DFT results

Q: What does GGA-PBEsol give for zinc replacing iron in MnFeIrAl in R3m (1/8 substitution) (remark: doubtful)?
A: The lattice constant a is 4.131 Å, the lattice parameter c is 10.14 Å, the avg. dopant–NN distance (8 neighbors) is 2.569 Å and the relative variation of the volume per atom is 1.178 %.